First-principles data

bare amorphous Al2O3, P atom (bonded to 3 H, and to Al of the surface) of intact adsorbed PH3, coverage 0.90 per nm² | HSE06 ΔSCF on r²SCAN+rVV10 geometries (remark: its lab check passed, but had no case like this; one small patch, and a learned potential made the glass) | core-level P 2p3/2 binding energy (from the vacuum level of the adsorbate-free surface, calibrated to one measured line) 138.02 eV
O_i close to the Si(001)–HfSiO<sub>4</sub> boundary, 0.8 Å into the amorphous HfSiO4 from interface 2, the lower (001) face of Si against HfSiO4, bonded to 2 Hf at charge 0, bonded to 1 Hf + 1 Si at charge -2, Fermi level at the VBM of Si, against O2 molecules | r2SCAN meta-GGA (remark: one site in one model; the defect moves or rebonds away from this site; its depth differs with its charge; not checked against measurements) | formation energy (charge -2) -2.21 eV
Si3H8 adsorbed on Si-terminated C54-TiSi2(111) precovered with 13.2 F per nm², 1.36 nm² cell | rev-vdW-DF2 (remark: the surface itself rearranges; the layer rearranges into a lower form than its reference; it may split as it lands; the layer has a lower arrangement that the search missed; the search may have missed a lower arrangement of the layer; may include a further rebuilding of the surface; the layer is metastable) | net Bader charge on the adsorbate 0.05 e | work function change on adsorption -0.14 eV | highest harmonic wavenumber of the adsorbate 2187 cm-1
oxygen vacancy (V_O) close to the interface of indium-terminated InAs(001) with Al<sub>2</sub>O<sub>3</sub>, 0.4 Å into the amorphous Al2O3 from interface 1, the upper cation-terminated (001) face of InAs against Al2O3, total charge 0, reaction: the O vacancy + H2 → 2 H on its cations | r2SCAN meta-GGA (remark: one path at one site in one model; the H2 is bound to the site; an end point may not be fully relaxed; may include a change elsewhere in the stack; the path dips below its start; the reactants have a lower arrangement; not checked against measurements) | forward barrier 0.04 eV | reaction energy (final less initial state) -0.87 eV